According to r²SCAN+rVV10, GaN (wurtzite), Lu content 8.33% of cation sites (zero stress, one Ga$_{44}$Lu$_{4}$N$_{48}$ special quasirandom structure (SQS), single-domain) (remark: not checked against measurements) has a piezoelectric coefficient e$_{33}$ of 1.03 C/m², a piezoelectric coefficient e$_{31}$ of -0.49 C/m², a piezoelectric coefficient e$_{15}$ of -0.30 C/m² and a piezoelectric stress constant e$_{31}$,f of a clamped thin film of -0.82 C/m².
At the DFT (PBEsol) level, Ba-doped polar orthorhombic HfO$_{2}$ (Pca2₁) with Ba on 3.12% of cation sites and charge-compensating vacancies on 1.56% of O sites ((111) film, +3% biaxial strain, Hf$_{31}$BaO$_{63}$ SQS cell, single domain, axis 1 = long axis, axis 3 ∥ P (fluorite reference)) (remark: not checked against measurements; functionals disagree widely) shows a piezoelectric coefficient e$_{33}$ of -2.30 C/m².
At the DFT-LDA level, Al$_{0.75}$Sc$_{0.25}$N (wurtzite), La content 16.7% of cation sites ((0001) film, ε$_{xx}$ = ε$_{yy}$ = -3%, single SQS cell (Al$_{28}$Sc$_{12}$La$_{8}$N$_{48}$), single ferroelectric domain) (remark: not checked against measurements) shows a piezoelectric coefficient e$_{33}$ of 1.29 C/m², a piezoelectric coefficient e$_{31}$ of -0.91 C/m², a piezoelectric coefficient e$_{15}$ of -0.98 C/m² and a piezoelectric stress constant e$_{31}$,f of a clamped thin film of -1.50 C/m².
At the DFT (r2SCAN) level, charge-compensated Al/Gd co-doped polar orthorhombic Hf$_{0.5}$Zr$_{0.5}$O$_{2}$ (Pca2_1) with Al on 6.25% and Gd on 6.25% of cation sites and vacancies on 3.12% of O sites (stress-free, one Hf$_{14}$Zr$_{14}$Al$_{2}$Gd$_{2}$O$_{62}$ SQS, monodomain, 1 = long axis, 3 = polarization direction with fluorite as the nonpolar reference) (remark: not checked against measurements; functionals disagree widely) shows a piezoelectric coefficient e$_{33}$ of -1.89 C/m².
At the DFT (r2SCAN) level, Gd-doped polar orthorhombic Hf$_{0.5}$Zr$_{0.5}$O$_{2}$ (Pca2₁) with Gd on 12.5% of cation sites and charge-compensating vacancies on 3.12% of O sites (stress-free, one Hf$_{14}$Zr$_{14}$Gd$_{4}$O$_{62}$ SQS, monodomain, 1 = long axis, 3 = polarization direction with fluorite as the nonpolar reference) (remark: not checked against measurements) shows a piezoelectric coefficient e$_{33}$ of -0.67 C/m², a piezoelectric coefficient e$_{31}$ of -0.38 C/m², a piezoelectric coefficient e$_{32}$ of -1.13 C/m², a piezoelectric coefficient e$_{15}$ of 0.14 C/m² and a piezoelectric coefficient e$_{24}$ of 0.70 C/m².
According to DFT-LDA, GaN (wurtzite), Lu content 8.33% of cation sites ((0001) film, ε$_{xx}$ = ε$_{yy}$ = -3%, single SQS cell (Ga$_{44}$Lu$_{4}$N$_{48}$), single ferroelectric domain) (remark: not checked against measurements) has a piezoelectric coefficient e$_{33}$ of 0.51 C/m², a piezoelectric coefficient e$_{31}$ of -0.69 C/m², a piezoelectric coefficient e$_{15}$ of -0.48 C/m² and a piezoelectric stress constant e$_{31}$,f of a clamped thin film of -0.85 C/m².
At the DFT (r2SCAN) level, Y-doped polar orthorhombic Hf$_{0.5}$Zr$_{0.5}$O$_{2}$ (Pca2₁) with Y on 12.5% of cation sites and charge-compensating vacancies on 3.12% of O sites (stress-free, one Hf$_{14}$Zr$_{14}$Y$_{4}$O$_{62}$ SQS, monodomain, 1 = long axis, 3 = polarization direction with fluorite as the nonpolar reference) (remark: not checked against measurements; functionals disagree widely) shows a piezoelectric coefficient e$_{33}$ of -0.53 C/m².
At the hybrid DFT (HSE06) level, polar orthorhombic (Pca21) Hf0.5Zr0.5O2 with Sc on 3.12% of the cation sites and Ta on 3.12% of the cation sites (stress-free, one quasi-random Hf15Zr15ScTaO64 cell, single domain, axis 1 the long one and 3 along the polarization as counted from fluorite) (remark: not checked against measurements) shows a piezoelectric coefficient e$_{33}$ of -1.36 C/m², a piezoelectric coefficient e$_{31}$ of -2.05 C/m², a piezoelectric coefficient e$_{32}$ of -1.60 C/m², a piezoelectric coefficient e$_{15}$ of -0.34 C/m² and a piezoelectric coefficient e$_{24}$ of 0.58 C/m².